First-principles data

Q: What does PBEsol ΔSCF on r2SCAN+rVV10 geometries give for a surface Mo atom (bonded to 2 O and 10 Mo, and to O and N of the adsorbate; 0.9 Å below the adsorbate-free surface's top heavy atom) beside intact adsorbed N2O on Mo(110) surface with a 1/2 ML (2×1) oxygen overlayer in threefold sites (adsorbed at a surface density of 0.89 × 10¹⁴ per cm²) (remark: at best metastable, as a reacted form is lower)?
A: The Mo 3d5/2 BE (vs. E$_F$, one-point calibration to experiment) is 228.52 eV and the Mo 3d5/2 chemical shift referenced to the substrate's own Mo 3d5/2 line is 0.62 eV.